compound  symmetry  functional  remark  enthalpy of mixing ΔH<sub>mix</sub> from the Imm2 end members Mg<sub>3</sub>SSeTe and Zn<sub>3</sub>SSeTe [meV atom⁻¹]
Mg<sub>2</sub>ZnSSeTe  C2, no. 5  mBEEF  doubtful: it includes the strain energy of another functional's geometry  -6.192